First-principles data

La1 Mn1 N1 P1 (P4/nmm, no. 129), Y atom occupying a La lattice site, site fraction 1/8 by HSE06 => average DOS within approximately ±0.4 eV of the Fermi level 0.114 states/eV per atom, spin polarization around the Fermi energy -4.63 %, net magnetic moment of the simulation cell (spin only) 15.59 Bohr magnetons, maximum local spin moment 2.321 Bohr magnetons
Al2 Cu3 Zn1 (Imma, no. 74), neutral Al-on-Zn antisite defect, 24-atom simulation cell by HSE06 => average DOS within approximately ±0.4 eV of the Fermi level 0.153 states/eV per atom
Al1 Lu1 Pd1 (P31m, no. 157), Au atom occupying a Pd lattice site (6-fold site), site fraction 1/9 by r2SCAN+rVV10 => average DOS within approximately ±0.4 eV of the Fermi level 0.558 states/eV per atom
LaB2C (R-3m), neutral B-on-C antisite, 48-atom cell by r2SCAN+SOC => average DOS within approximately ±0.4 eV of the Fermi level 0.278 states/eV per atom
Hf5 Mn1 Sb2 (C2/c, no. 15) by GGA-PBEsol => average DOS within approximately ±0.4 eV of the Fermi level 0.877 states/eV per atom, spin polarization around the Fermi energy 7.59 %, maximum local spin moment 0.979 Bohr magnetons
Co3 Ir3 Ru1 (P63/m, no. 176), neutral Ir vacancy, 28-atom simulation cell by GGA-PBEsol => average DOS within approximately ±0.4 eV of the Fermi level 1.378 states/eV per atom, spin polarization around the Fermi energy 3.22 %, maximum local spin moment 1.214 Bohr magnetons
La2 Pt3 Sc1 Si4 (P-4m2, no. 115), neutral Pt-on-Si antisite defect (site 2 of 3), 30-atom simulation cell by r²SCAN => average DOS within approximately ±0.4 eV of the Fermi level 0.466 states/eV per atom
Sr2Rh4NiSb3 (P-4m2), neutral Sr vacancy, 30-atom cell by GGA-PBEsol => average DOS within approximately ±0.4 eV of the Fermi level 0.777 states/eV per atom, spin polarization around the Fermi energy -7.07 %, maximum local spin moment 0.435 Bohr magnetons
Mn2Co21B6 (Fm-3m), Ni substituting for Co (3-fold site), 1 in 21 by HSE06 (remark: doubtful: the cells may be in different spin or electronic states, so their differences needn't come from the stated change) => average DOS within approximately ±0.4 eV of the Fermi level 0.211 states/eV per atom, spin polarization around the Fermi energy -9.71 %, net magnetic moment of the simulation cell (spin only) 42.01 Bohr magnetons
Mo5 Ta6 W1 (Immm, no. 71) by r2SCAN+SOC => average DOS within approximately ±0.4 eV of the Fermi level 0.746 states/eV per atom
As3 Fe2 Ti4 (Amm2, no. 38) by HSE06 => average DOS within approximately ±0.4 eV of the Fermi level 0.368 states/eV per atom, spin polarization around the Fermi energy -15.19 %, maximum local spin moment 2.823 Bohr magnetons
As1 B2 Nb5 (Fmmm, no. 69), neutral Nb vacancy (3-fold site), 32-atom simulation cell by r²SCAN => average DOS within approximately ±0.4 eV of the Fermi level 0.370 states/eV per atom